First-principles data

Zn$_6$SSe$_5$ [Cm] was studied in r²SCAN, where its formation energy per atom equals -0.87 eV/atom.
AlGaNAs [P3m1] was studied in WC, where its formation energy per atom equals -0.46 eV/atom.